[r2SCAN] Rb2Cd2Si2O7 in P-31m: O 2p orbital occupancy per atom = 5.3, centre of gravity of the occupied O 2p states with respect to the top of the valence band = -2.36 eV
[r2SCAN+rVV10] KNaCe2S4 in Imma: spin splitting between the valence band edges = 2.21 eV, opposite-spin CBM relative to the overall CBM = 0.19 eV
[r2SCAN] Ni15AlSn4 in P4/mmm: intraband plasma frequency = 1.81 eV, RMS Fermi velocity = 1.73 ×10⁵ m/s, product of resistivity and mean free path = 31.2 ×10⁻¹⁶ Ω m², lowest free-carrier plasma energy = 1.41 eV, largest principal plasma frequency = 1.98 eV, best-axis ρλ = 25.6 ×10⁻¹⁶ Ω m²
[r2SCAN] Li4PdPtH4 in P4/mmm: calculated band-gap energy (incl. SOC) = 0.00 eV
[r2SCAN] Rh3Pt2Ga3 in Immm: Pt–Ga nearest-neighbor distance = 2.50 Å, Rh–Ga nearest-neighbor distance = 2.54 Å
[r2SCAN+rVV10] NaSbTeS in R3m: electron DOS effective mass = 0.32 m_e, conduction band effective density of states Nc at 300 K = 4.5e+18 cm^-3, CB1–CB2 separation = 0.69 eV, valence-band hole effective mass = 0.72 m_e, hole density-of-states effective mass = 3.9 m_e, VB effective density of states at 300 K = 1.9e+20 cm^-3
[r2SCAN] W5Mo7 in P2/m: rigidity modulus = 142 GPa, elastic modulus = 367 GPa, Poisson's ratio = 0.29, D_calc = 14 g/cm³, bulk modulus −V(∂P/∂V) = 292 GPa, universal elastic anisotropy (AU) = 0.12
[r2SCAN+rVV10] KIn2PuI6 in R3: Pu–I nearest-neighbor distance = 3.09 Å, K–I nearest-neighbor distance = 3.40 Å, In–I nearest-neighbor distance = 3.42 Å
[r2SCAN] Mg2PdSn in Pmmn: lightness (L*) = 86, redness (a*) = -1, CIELAB yellow-blue coordinate b* = 3, C* = 3
[r2SCAN] MnFeSi2 in P4/mmm: real dielectric function ε1(633 nm) = 8.1, dielectric loss factor ε″ at 633 nm wavelength = 11
[r2SCAN] PtInSn in F-43m, 119Sn Mössbauer spectrum: isomer shift at Sn nuclei (CaSnO3 or SnO2 standard) = 1.94 mm/s, ΔEQ(Sn) = 0.00 mm/s
[r2SCAN+rVV10] CsBSe2 in C2/c: energy separation ΔE to the next valence band = 0.21 eV
[r2SCAN] V5Mo4Ru in P4/mmm: worst-axis ρ0λ = 12.3 ×10⁻¹⁶ Ω m²
[r2SCAN+rVV10] CuC6O4N8H4 in P-1: Bader partial charge averaged over Cu sites = 1.25 e, Bader partial charge averaged over C sites = 0.98 e, Bader partial charge averaged over O sites = -0.53 e, Bader partial charge averaged over N sites = -0.70 e, Bader partial charge averaged over H sites = 0.14 e
[r2SCAN] Y6CoIn2 in Fm-3m: atomic volume = 28.2 Å^3/atom
[r2SCAN] Y2Zn5Al in Cmcm: main component Vzz of the EFG tensor at Al = 0.37 ×10²¹ V/m², electric field gradient asymmetry η at the aluminum nucleus = 0.43, absolute value of the nuclear quadrupole coupling constant of aluminum = 1.31 MHz, highest NQR transition frequency for Al = 0.380 MHz
[r2SCAN] Pd6Ge2Si in P-62m: Pd-4d N(EF) per eV per Pd atom = 0.13, Ge-4s N(EF) per eV per Ge atom = 0.059, Ge-4p N(EF) per eV per Ge atom = 0.27, Si-3p N(EF) per eV per Si atom = 0.24
[r2SCAN] Yb(IO3)3 in P2_1/c: heat of formation = -0.96 eV atom⁻¹ [observed: Yb(IO3)3 (phase not stated): formation enthalpy -1347 kJ/mol (298.15 K)]
[r2SCAN] La2In2Sn in C2/m: intraband plasma frequency = 1.24 eV, RMS Fermi velocity = 3.64 ×10⁵ m/s, product of resistivity and mean free path = 126 ×10⁻¹⁶ Ω m², lowest free-carrier plasma energy = 1.03 eV, largest principal plasma frequency = 1.43 eV, best-axis ρλ = 98.6 ×10⁻¹⁶ Ω m²
[r2SCAN] ZrCuZn5 in P4/mmm: Bader partial charge averaged over Zr sites = 1.37 e, Bader partial charge averaged over Cu sites = -0.47 e, Bader partial charge averaged over Zn sites = -0.18 e
[r2SCAN+rVV10] BaRhS2 in Cmcm: magnetic moment = 0.09 Bohr magnetons per atom
[r2SCAN] HoRh2B2C in I4/mmm: Bader volume averaged over Ho sites = 14.7 Å3, Bader volume averaged over Rh sites = 16.2 Å3, Bader volume averaged over B sites = 5.4 Å3, Bader volume averaged over C sites = 15.0 Å3
[r2SCAN] Ba2AgZn2 in Amm2: bulk elastic modulus = 24 GPa
[r2SCAN shifted to the HSE06 gap] ordered Ga1.75Al0.25O3 in P-1: E_onset (direct absorption, α = 1/μm) = 4.50 eV, calculated absorption edge offset above Eg = 0.12 eV, E_onset (direct absorption, α = 10/μm) = 5.57 eV, α at 589 nm (direct transitions only) = 0.00 per μm, photovoltaic efficiency limit of a 0.5 μm film from direct optical transitions = 0.0 %